crystal & space group & case & theory & shortest S–Sc bond length, q = 0 [Å] & magnitude of the S displacement from its lattice site for defect charge 0 [Å] \\
\hline
cubic scandia & Ia-3 & S at the O position & HSE06 & 2.32 & 0.30 \\